a regular Si-Si bond near the interface of SiO2 on Si(001) under 1.5% biaxial compression, 1.5 Å into the Si from interface 1, at a site bonded to 1 O + 3 Si by TASK (remark: one site in one model; one charge is only metastable; a lower state of another sort isn't counted; the same calculation in HSE06 missed its lab check) => energy of the +2/0 charge transition level above the valence-band maximum of silicon -1.01 eV
C2H2 adsorbed on a free monolayer of MoS2, coverage 0.72 per nm², intact by r2SCAN+rVV10 (remark: not checked against measurements) => E_slab+ads − E_slab − E_ads,free -0.16 eV